Computed values

* NbZr2S3Te3 (Cm): DFT (LDA) cell volume per atom 23.3 Å3/atom
* In3GaAl3P7 (R3m): PET-MAD-S 1.6 (machine-learned potential) c44 34.13 GPa, Voigt-Reuss-Hill Poisson ratio ν_VRH 0.274, empirically estimated Vickers hardness 5.844 GPa, polycrystalline P-wave velocity 5.771 km s⁻¹, polycrystalline shear wave velocity 3.222 km s⁻¹, elastic Debye temperature θD 377.4 K
* CdMgZn3STe4 (Cm): DFT-r2SCAN cell volume per atom 28.8 Å3/atom
* Ti2VSi2 (P4/mbm), [110] axis strained uniaxially by -0.5%: DFT-r2SCAN ⟨ε⊥⟩ 0.136 %
* Fr2MnI2Cl4 (I4/mmm): HISS total magnetic moment per atom 0.33 Bohr magnetons per atom
* Pt10GaSn (P-1): DFT-PBEsol formation energy -0.24 eV/atom
* Zr8LiPdAg2 (I4/mmm): DFT-PBEsol cell volume per atom 20.1 Å3/atom
* Sr6SnS8 (Fm-3m): TM formation energy -1.92 eV/atom
* Mg2CoZn2Ag (C2/m): DFT-HSE06 computed bandgap 0.00 eV
* Na2MgH4 (I4/mmm): PET-OMat-S+D3(BJ) (machine-learned potential) c44 23.53 GPa, Voigt-Reuss-Hill Poisson ratio ν_VRH 0.208, polycrystalline P-wave velocity 6.625 km s⁻¹, polycrystalline shear wave velocity 4.024 km s⁻¹, elastic Debye temperature θD 580.8 K
* lithium tetraselenophosphate (Li3PSe4) (Pmn2_1): evGW0@r²SCAN computed bandgap 3.81 eV
* double perovskite barium lutetium tantalate: DFT-PBEsol (remark: doubtful: two programs disagree under PBEsol) lowest Γ-point phonon frequency excluding acoustic modes (imaginary reported as negative) -71.85 1/cm